## amorphous indium gallium oxide with an atomic In:Ga ratio of 1:5, O atom (bonded to 3 Ga; 3.51 Å from the defect) at an O vacancy (charge 0; the missing O was bonded to 1 In and 2 Ga; nearest metals Ga at 1.4 Å, In at 1.7 Å, Ga at 2.6 Å, Ga at 3.5 Å and Ga at 3.5 Å)
r2SCAN results
remark: such values missed their lab check; a learned potential made the glass; includes a lasting rearrangement of the glass
quadrupole coupling C_Q of ¹⁷O: 5.39 MHz
field-gradient asymmetry η: 0.19